DFT results

According to r2SCAN, WMoCrC₃ [P6̄, no. 174] has an electronic DOS in a window of about ±0.4 eV centered on the Fermi energy of 0.246 states/eV per atom.